Calculated properties

crystal & system & functional & mean atomic charge of Y from Bader analysis [e] & mean atomic charge of Hf from Bader analysis [e] & mean atomic charge of Zr from Bader analysis [e] & mean atomic charge of Ta from Bader analysis [e] & mean atomic charge of O from Bader analysis [e] \\
\hline
yttrium- and tantalum-codoped Hf$_{0.5}$Zr$_{0.5}$O$_2$, space group Pbcn (No. 60), cation-site fractions 6.25% Y and 6.25% Ta & Hf$_{14}$Zr$_{14}$Y$_2$Ta$_2$O$_{64}$ SQS supercell, one configuration, matched to the polar phase's (001) plane at 0% biaxial strain, own lowest-energy orientation & r2SCAN+rVV10 & 2.27 & 2.74 & 2.71 & 3.05 & -1.36 \\